The initial uptake of tetrakis(dimethylamido)hafnium after the inhibitor (dimethylamino)trimethylsilane (100 Pa; a full layer wherever it stays) on bare W(110) versus bare amorphous Al2O3 (precursor at 10 Pa) was studied in transition-state theory on r2SCAN+rVV10 (no better than guessing on published processes) (remark: this method missed its lab check on sticking probabilities; first steps on ideal surfaces, not a film's selectivity; one patch of a glass that a learned potential made; the limits are for a further step that takes 1 s or no time; this approach missed its lab check on selectivity; uptake on W(110) may be too high; uptake on bare Al2O3 may be too high), where its lower limit of log10 of the uptake rate on W(110) over that on bare Al2O3 (250 °C) equals -1.6, its lower limit of log10 of the uptake rate on W(110) over that on bare Al2O3 (350 °C) equals -1.7, its upper limit of log10 of the uptake rate on W(110) over that on bare Al2O3 (250 °C) equals 1.5 and its upper limit of log10 of the uptake rate on W(110) over that on bare Al2O3 (350 °C) equals 3.0.